Computed values

At the GGA-PBEsol level, TiVRu4Ni2 (#65) shows a density of states within about 0.4 eV of the Fermi level of 0.891 states/eV per atom and an energy of mixing from VRu2Ni and TiRu2Ni in the P4/mmm structure of -3.371 meV/atom.
At the r²SCAN-L level, the Vac_P[0] defect in LaIrSiP (#129) (32-site supercell) shows a density of states within about 0.4 eV of the Fermi level of 0.366 states/eV per atom.
At the rev-vdW-DF2 level, the Vac_Tc[0] defect in TcF2Cl2 (#65) (30-site supercell) shows a density of states within about 0.4 eV of the Fermi level of 0.771 states/eV per atom.
According to r²SCAN, ordered Ge1.5Si1.5C2 (#44) has a density of states within about 0.4 eV of the Fermi level of 0.122 states/eV per atom.